At the HSE06 level, Ru<sub>3</sub>Cr(100) (Imm2) (4.0 Å thick film) shows a density of states within about 0.2 eV of the Fermi energy of 0.731 states/eV per atom.

According to r2SCAN, the (010) surface of MgZr3Pt2PdAl2 (Amm2) (6.2 Å film) has an E<sub>surf</sub> of 2.14 J/m^2.

At the GFN1-xTB (tight binding) level, Sn<sub>Al</sub> in Al<sub>2</sub>B<sub>5</sub>N<sub>7</sub> (Cm) (sublattice concentration 1/6) shows a theoretical E<sub>LUMO</sub> − E<sub>HOMO</sub> of 0.000 eV.

At the r2SCAN level, neutral Al<sub>Ru</sub> (next to 8 Al, 1 Ni and 5 Ru) in Al<sub>2</sub>NiRu<sub>2</sub> (I4mm) (25 atoms per supercell) shows a mean outward displacement of first-shell atoms from the defect site of 0.034 angstrom and a maximum host-atom displacement Δr<sub>max</sub> of 0.166 angstrom.